| Compound | Symmetry | System | Theory | Remark | Result |
|---|---|---|---|---|---|
| B2 CoFe | Pm-3m | neutral Fe-on-Co antisite, 32-atom cell | LAK | - | density of states within about 0.4 eV of the Fermi energy 0.290 states/eV per atom; spin polarization ratio near the Fermi energy -14.05 %; total magnetic moment per cell 77.6 Bohr magnetons; maximum site-projected spin moment 3.089 Bohr magnetons |
| Pd8Zn2Sb | C2/m, No. 12 | - | PET-OMat-S (machine-learned potential) | - | lowest ω_opt(Γ) (< 0 if imaginary) 61.52 cm-1 |
| SrHgPb (11-20) surface | P63mc, No. 186 | film 7.5 angstroms in thickness | r²SCAN | - | E_vac − E_CBM 3.6 eV |
| ScHfAs | P4/nmm, No. 129 | - | HSE06 | - | calculated E_gap 0.0 eV |
| Ga4Al4NP7 | P1, No. 1 | Hg dopant on a Ga site (site 3 of 4), 1-in-8 replacement | TM | - | calculated largest energy gap near the Fermi level 1.014 eV; calculated energy of the lowest unoccupied state relative to the highest occupied state 0.000 eV |
| Ca3Y3AgS8 | R-3m, No. 166 | neutral Ca vacancy, 30-site supercell | PBEsol | doubtful: the moment doesn't fit the electron count, so bands are partly filled on this k-mesh | total magnetic moment per cell 0.500 Bohr magnetons; maximum site-projected spin moment 0.060 Bohr magnetons |
| HfCo2B2 (1 0 0) surface | I4/mmm, No. 139 | film 5.1 angstroms in thickness | PBEsol+DMFT | - | maximum PM-phase persistent d-shell moment 0.209 Bohr magnetons; largest equal-time local magnetic moment of any d shell 1.456 Bohr magnetons; quasiparticle mass enhancement 1.271 |
| Ir3NiSi2 | P-4m2, No. 115 | neutral Ni vacancy, 24-atom supercell, elemental reference states | MACE-MPA-0 (machine-learned potential) | - | ΔEf 1.4 eV |
| FeCoRu2Ga4 | I4mm, No. 107 | - | BEEF-vdW | doubtful: it includes the strain energy of another functional's geometry | formation energy per atom -0.2 eV atom⁻¹ |
| W2Mo | Cmcm | (001) surface, 11.1 Å film | LDA (VWN) | doubtful: it includes the strain energy of another functional's geometry | specific surface energy 3.5 J m-2 |
| BaCaZnIn | F-43m, No. 216 | Hf dopant on a Ca site, 1-in-8 replacement | rev-vdW-DF2 | doubtful | density of states within about 0.4 eV of the Fermi energy 0.709 states/eV per atom |
| Sc3NiGa3Ge2 | P-62m | (10-10) surface, 11.4 Å film | r²SCAN | - | work function φ 3.6 eV |